Calculations on SiH3CH3(ads) → SiH2CH3(ads) + H(ads) on Si-terminated tetragonal MoSi2(112), N(CH3)2-precovered at 4.0 nm⁻² (1.24 nm² of surface per periodic cell) with rev-vdW-DF2 (remark: the barrier may be too high, as the path starts above the reactants' lowest state; the saddle has no imaginary mode on a rigid slab; the barrier may be too low, as DFT didn't follow the whole path) yield a Si-H distance in the transition state (breaking bond) of 1.94 Å, a net Bader charge on the adsorbate in the transition state of -0.43 e and a zero-point correction to the forward barrier of -0.04 eV.